Calculated properties

BaSnV2O8 in P-3m1 | PET-OMat-S (machine-learned potential) | bulk elastic modulus 63 GPa